Simulation summary

Formula  Space group  Method  Remark  Energy of mixing from Nb4Zn3Al6Si3 and Nb4Ag3Al6Si3 in the Pmm2 structure [meV/atom]
Nb4Zn2AgAl6Si3  Pmm2  PBEsol  doubtful: the cell and its end members may not have kept one structure  24.34